## Bi4As2Se3 (space group P-3m1), -1% uniaxial strain along [1-100]
rVV10 results
strain energy: 0.646 meV per atom
uniaxial normal stress (compression negative): -0.703 GPa

## Cu$_3$PY (space group P4mm, no. 99)
PET-OMat-S (machine-learned potential) results
V/N: 15.5 Å^3/atom